Calculated properties

When a Fe₂Co₃(0001) slab (No. 166) (4.0-Å-thick slab) is calculated with GGA-PBEsol (remark: doubtful), the MAE per atom (> 0 for easy axis) is -0.056 meV per atom and the magnetocrystalline anisotropy energy per unit film area (positive for an easy axis) is -0.334 mJ/m². We ran LDA on a 2D sheet of MnSeTe (No. 156) (3 layers thick) (remark: doubtful) and found that its MAE per atom (> 0 for easy axis) is 0.094 meV per atom. We ran GGA-PBEsol on Fe₆PdPt (No. 123) (remark: doubtful) and found that its MAE per atom (> 0 for easy axis) is 0.101 meV per atom and its uniaxial magnetocrystalline anisotropy constant Ku (positive for easy axis) is 1.310 MJ/m³. We ran rVV10 on a sheet of Fe2Te (P-3m1) (1 layer) (remark: doubtful) and found that its MAE per atom (> 0 for easy axis) is 0.132 meV per atom and its magnetocrystalline anisotropy energy per unit film area (positive for an easy axis) is 0.909 mJ/m².